First-principles data

compound, symmetry, case, theory, remark, result, experimental value
AgCu₂, No. 63, -, PBEsol, -, density of states within about 0.4 eV of the Fermi energy 0.306 states/eV per atom, -
MoWB, No. 125, "superlattice, 2/2 stacking", r2SCAN, -, density of states within about 0.4 eV of the Fermi energy 0.551 states/eV per atom, -
ZrTiPt₂Si₄, No. 12, "superlattice, 2/2 stacking", HSE06, -, density of states within about 0.4 eV of the Fermi energy 0.206 states/eV per atom, -
PdAuNiSn₂, No. 156, -, optPBE-vdW, -, density of states within about 0.4 eV of the Fermi energy 0.397 states/eV per atom, -
SmCoGe, P4/nmm, -, PBEsol+SOC, -, density of states within about 0.4 eV of the Fermi energy 2.797 states/eV per atom; highest spin moment of any atom 5.444 μ_B; maximum magnitude of the site-projected orbital moment 1.763 μ_B, -
ScIr2Ge, I4/mmm, -, PBEsol, -, density of states within about 0.4 eV of the Fermi energy 0.258 states/eV per atom; arithmetic mean of the Voigt and Reuss shear moduli 78.71 GPa; VRH Young's modulus 210.6 GPa; stiffness matrix element C11 280.5 GPa; stiffness matrix element C12 219.1 GPa; stiffness matrix element C13 158.2 GPa, -
ZrPtSi₂, No. 63, -, vdW-DF2, -, density of states within about 0.4 eV of the Fermi energy 0.253 states/eV per atom, -
MgCo₂Zn₃SnSi, No. 156, "superlattice, 1/1 stacking", AM05, -, density of states within about 0.4 eV of the Fermi energy 0.412 states/eV per atom, -
hcp Au, No. 194, -, PBEsol, -, density of states within about 0.4 eV of the Fermi energy 0.295 states/eV per atom; arithmetic mean of the Voigt and Reuss shear moduli 29.86 GPa; VRH Young's modulus 84.69 GPa; stiffness matrix element C11 223.6 GPa; stiffness matrix element C12 167.0 GPa; stiffness matrix element C13 136.8 GPa, "Au (Fm-3m): Young's modulus = 80 GPa; Au (fcc, Fm-3m): shear modulus = 27 GPa"
ZrTiNb₄Cd₂, No. 115, "superlattice, 1/1 stacking", rVV10, -, density of states within about 0.4 eV of the Fermi energy 1.228 states/eV per atom, -
AgIn₂, No. 194, -, HSE06, -, density of states within about 0.4 eV of the Fermi energy 0.287 states/eV per atom, -
IrRhCo8, P2/m, 1 + 1 superlattice, LDA, -, density of states within about 0.4 eV of the Fermi energy 1.528 states/eV per atom; spin polarization around the Fermi energy -16.62 %; highest spin moment of any atom 1.509 μ_B, -
MgCdTe₂, No. 187, "superlattice, 4/4 stacking", r2SCAN, -, density of states within about 0.4 eV of the Fermi energy 0.135 states/eV per atom, -
HfLi₂Ag₂Hg, No. 8, -, r2SCAN, -, density of states within about 0.4 eV of the Fermi energy 0.425 states/eV per atom, -
VMoNi₄, No. 59, "superlattice, 2/2 stacking", HSE12s, -, density of states within about 0.4 eV of the Fermi energy 0.517 states/eV per atom, -
Ta₄VWMn₂, No. 123, "superlattice, 2/2 stacking", r2SCAN, -, density of states within about 0.4 eV of the Fermi energy 0.701 states/eV per atom, -
ZrNi₂SiGe, No. 107, "superlattice, 1/1 stacking", revTPSS, -, density of states within about 0.4 eV of the Fermi energy 0.620 states/eV per atom, -
Al₂SbAs, No. 164, "superlattice, 2/2 stacking", PBEsol, -, density of states within about 0.4 eV of the Fermi energy 0.341 states/eV per atom, -
Ca₃MgN, No. 221, -, r2SCAN, -, density of states within about 0.4 eV of the Fermi energy 0.630 states/eV per atom, -
WVS4, Cmm2, -, rev-vdW-DF2, -, density of states within about 0.4 eV of the Fermi energy 0.506 states/eV per atom, -
ScGaGeTe, No. 10, "superlattice, 1/1 stacking", WC, -, density of states within about 0.4 eV of the Fermi energy 0.439 states/eV per atom, -
TaTe2, P-6m2, -, r2SCAN+D3(BJ), -, density of states within about 0.4 eV of the Fermi energy 0.693 states/eV per atom, -
MgCu2SnSe2S2, P222, 2 + 2 superlattice, PBEsol, -, density of states within about 0.4 eV of the Fermi energy 0.231 states/eV per atom, -
Hf₂OsAl₃, No. 194, -, LDA, -, density of states within about 0.4 eV of the Fermi energy 0.655 states/eV per atom, -
Pt₅Cd, No. 65, -, MS-PBEl, -, density of states within about 0.4 eV of the Fermi energy 0.879 states/eV per atom, -
TiNi₂Pt₂, No. 10, "superlattice, 1/1 stacking", mBEEF, -, density of states within about 0.4 eV of the Fermi energy 0.782 states/eV per atom; spin polarization around the Fermi energy -28.17 %; highest spin moment of any atom 1.082 μ_B, -
Ba₂ScBiN₆, No. 123, "superlattice, 1/1 stacking", LDA, -, density of states within about 0.4 eV of the Fermi energy 1.015 states/eV per atom, -
Zr₂Mn₂Zn₆CuHg, No. 160, "superlattice, 1/1 stacking", PBEsol, -, density of states within about 0.4 eV of the Fermi energy 0.548 states/eV per atom; spin polarization around the Fermi energy -80.37 %; highest spin moment of any atom 2.695 μ_B, -
FeCoZnSi, No. 123, "superlattice, 1/1 stacking", HSE06, -, density of states within about 0.4 eV of the Fermi energy 0.270 states/eV per atom, -
NbVCrAl, No. 40, -, PBEsol, "doubtful: the average over energy may be far from the value at the Fermi level itself, and can even change the other way", density of states within about 0.4 eV of the Fermi energy 1.167 states/eV per atom, -
TaNbMo₂C₂, No. 156, -, TPSS, -, density of states within about 0.4 eV of the Fermi energy 0.377 states/eV per atom, -
LiYCu₂P₂, No. 164, -, SCAN, -, density of states within about 0.4 eV of the Fermi energy 0.072 states/eV per atom, -